crystal, space group, system, method, result
CsRbTe, P4/nmm, "substitutional Sb on the Te site (SbTe), substituted fraction x = 1/8", r²SCAN+D4, net spin magnetisation per cell 1 μ_B; maximum spin magnetic moment on a single atom 0.682 μ_B
SrScPt2Zn, I-4m2, -, PBEsol, C33 159.0 GPa; C44 30.41 GPa; Hill-averaged Poisson ratio 0.354; polycrystalline longitudinal elastic wave velocity v_l 3.775 km/s; polycrystalline shear wave velocity 1.795 km/s; elastic-constant Debye temperature T_D 219.0 K